amorphous SiO2 film surface with an areal OH density of 4.1/nm², bis(ethylcyclopentadienyl)ruthenium adsorbed on a full inhibitor layer of butyltrihydroxysilane (bound by Si(nBu)(OH)3 + H* → SiC4H11O2* + H2O; 2.8 per nm²), surface cell area 1.45 nm² by optB88-vdW//r2SCAN+rVV10 (remark: not checked against measurements; one patch of a glass that a learned potential made; the slab has a lower form) => molecular adsorption energy (negative if bound) -1.21 eV
bare Ru(0001), isopropoxodimethylaluminium adsorbed on a full inhibitor layer of acetylacetone (enol) (bound by Hacac → C5H7O2* + ½ H2; 2.5 per nm²), 1.57 nm² cell by r2SCAN+rVV10 (remark: not checked against measurements) => molecular adsorption energy (negative if bound) -1.51 eV